α-quartz SiO2(10-10) with 7.6 vicinal silanols per nm², etch step (*O)2SiF2 + HF(g) + H2O(g) → (*O)SiF3 + *OH + H2O(g) (HF breaking the Si-O back bond, with H2O as the proton's relay; once the site has reacted with 1 HF), 1.31 nm² cell by transition-state theory on r2SCAN+rVV10 (remark: this method missed its lab check on barriers; a lower path may exist) → log₁₀ of the surface reaction rate constant k (s⁻¹) from the adsorbed state at 25 °C -7.3, log₁₀ of the surface reaction rate constant k (s⁻¹) from the adsorbed state at 250 °C 0.4, log₁₀ of the surface reaction rate constant k (s⁻¹) from the adsorbed state at 600 °C 4.5
transition state for S penetration into the Si-terminated TaSi₂(101̄2) surface, 1.0 S atoms/nm², between its most stable site up to 2.15 Å deep and that 2.15 to 4.3 Å deep by rev-vdW-DF2 (remark: the saddle leads to a state with a displaced host atom) → smaller of the two sulfur normal-mode frequencies transverse to the reaction path with the host immobilized 310 1/cm, S local vibrational mode (LVM) frequency, higher of two normal to the migration path, host frozen 471 1/cm
bare AlN(10-10), ordered monolayer of the sulfonic acid C4H10O3S (R-SO3H → RSO3* + H*, R = butyl, H* on a surface anion), 3.24 molecules per nm², 1 per cell by rev-vdW-DF2 → no. of gauche bonds in tails 0 per cell, ⟨N_bonds⟩ (molecule–surface) 2 per molecule, average O–Al bond length (molecule–surface) 1.89 Å
O vacancy with one H inside, in amorphous InTiO (cation ratio In:Ti = 5:1), charge +1, with H bonded to In at 1.83 Å, In at 2.01 Å, and 2.56 Å from the nearest O by r²SCAN (remark: a learned potential made the glass; this method's wavenumbers just missed their lab check) → highest harmonic wavenumber of H 1444 1/cm, QTAIM charge of H -0.44 e
cubic diamond (carbon), (O_C–Al_C) defect complex, charge -2, C1 symmetry, local vibrational mode: the only one, mainly a stretch of C-O by r²SCAN → harmonic ¹⁶O → ¹⁸O isotope shift for the defect O atom -39.5 1/cm, Δν_harm (¹²C→¹³C, one C at 1.28 Å from defect O) -27.8 1/cm
a 2-atom Sn cluster on monolayer MoTe2, lowest form found, unreacted with the surface by PBEsol (remark: the same calculation in r2SCAN+rVV10 missed its lab check) → energy gain per atom on clustering of isolated adatoms (positive if clustering is favorable) 0.90 eV, energy to remove one atom from the cluster as an isolated adatom 1.79 eV
the reaction AlClF* → AlF* + Cl* on Al-terminated Ni2Al3(10-11) by rev-vdW-DF2 → Al-Cl separation at the saddle point for the dissociating bond 3.13 Å, abs(ν_imag) at the TS, rigid slab 25 1/cm, ZPVE correction to the forward barrier height -0.01 eV
ditungsten nitride (W₂N) in I4₁/amd, No. 141, interstitial Cr (Crᵢ) diffusion by r²SCAN → chromium Bader net charge in the minimum-energy state 0.30 e, μ(Cr) in the lowest-energy state 0 Bohr magnetons, ground-state relaxation volume 18.1 Å^3, nearest chromium-nitrogen separation in the lowest-energy state 2.08 Å, nearest chromium-tungsten separation in the lowest-energy state 2.20 Å
transition state of the gas-phase protolysis RhCp(CO)2 + HBr → RhBr(CO)2 + CpH, singlet path by ωB97X-D3(BJ) → H···C separation in the nascent bond 1.32 Å, Mayer bond order of the forming H-C bond 0.50
strontium- and germanium-codoped wurtzite GaN, with 4.17% and 4.17% of cation sites occupied, respectively, stress-free, one quasi-random Ga44Sr2Ge2N48 cell by r²SCAN (remark: the same calculation in r2SCAN+rVV10 missed its lab check) → ε∞ (E ⊥ c) 5.51, ε_zz^∞ (z ∥ c) 5.65
B1 magnesium monoxide, Cu_Mg, charge +1, spin 1, about Oh symmetry, nucleus: Mg with 6 O at 2.07 to 2.21 Å, 4.24 Å from the atom with the most spin, mean of 6 alike by PBEsol on HSE06 geometries (remark: the isotropic part lacks core polarization) → ²⁵Mg Fermi contact term a_iso -0.56 MHz, b(²⁵Mg) = (A∥ − a)/2 -0.20 MHz
ferroelectric lithium metaniobate, Agᵢ by DD-RSH-CAM (remark: a further charge may be stable; a lower state may be missing; this method missed its lab check) → upper limit of the stable charge-state range 5 e
Ta₄N₅ in I4/m, No. 87, interstitial O (Oᵢ) diffusion by r²SCAN (remark: not checked against measurements) → E_m (3D diffusion, without ZPE) 2.49 eV, migration energy for three-dimensional diffusion including zero-point energy 2.46 eV
first transition state in the aqueous cleavage of the Sn-O bond of Sn(OH)3-OIn(OH)2(H2O) (a cluster model of an oxide of In, Ga, Zn or Sn, such as IGZO or ITO) by H2O2 (keeping its O-O bond), 3 further explicit waters, etchant at 1 mol/L, a path on which the metal first binds the new group; at this point: Sn-O forms and H transfer by ωB97M-V/SMD//B3LYP-D4 → Sn–O(leaving group) Wiberg bond index 0.48, intrinsic atomic orbital (IAO) charge on the Sn center 1.96 e, IAO charge on the leaving O -0.87 e, Sn-O Wiberg bond order (forming bond) 0.05
hydroxylated α-Al₂O₃(0001) (15.3 bridging OH/nm²), C atom (in a molecule with no bond to the surface; bonded to H, C and 2 Co) of intact adsorbed dicobalt hexacarbonyl tert-butylacetylene, coverage 0.73 per nm² by HSE06 ΔSCF on r2SCAN+rVV10 geometries (remark: not checked against measurements) → core-level C 1s binding-energy shift (relative to C bonded to H, C and 2 Co in gaseous CCTBA) -1.17 eV
amorphous indium-zinc oxide (1:1 In:Zn), O atom (bonded to 2 In and 2 Zn; 2.76 Å from the defect) at interstitial H (charge -1; as a hydroxyl; nearest metals Zn at 2.5 Å, Zn at 2.7 Å, In at 2.8 Å, In at 2.8 Å and In at 3.0 Å) by LAK on r2SCAN geometries (remark: such values missed their lab check; a learned potential made the glass; it may ionize in a larger cell; metals trap two of the electrons, and in HSE06 such forms are almost never as stable as charge +1) → oxygen-17 quadrupolar coupling C_Q -2.00 MHz